Simulation summary

K2YbMoO4(PO4) in Ibca by DFT-r2SCAN => per-atom electron population of the occupied K(3p) states 6.0, occupied K 3p band center relative to the valence band maximum -11.32 eV, per-atom electron population of the occupied Yb(5d) states 1.1, occupied Yb 5d band center relative to the valence band maximum -3.42 eV, per-atom electron population of the occupied Yb(4f) states 13, occupied Yb 4f band center relative to the valence band maximum -1.25 eV